Task: estimate the HSEsol result for orthorhombic CoCrAs2(100) surface [Pmn2_1] (t_film = 3.5 Å).
Answer: electronic density of states near the Fermi level (within about 0.4 eV) 0.272 states/eV per atom, spin polarization near the Fermi level 57.17 % and largest atomic spin magnetic moment 3.242 μ_B

Task: estimate the rev-vdW-DF2 result for the neutral Vac_S defect (site 2 of 3) in monoclinic ordered W0.25Mo0.75S0.75Te1.25 [Pm] (calculated in a cell of 24 atoms).
Answer: calculated max. energy gap near EF 0.204 eV and calculated E_gap (HOMO-LUMO) 0.204 eV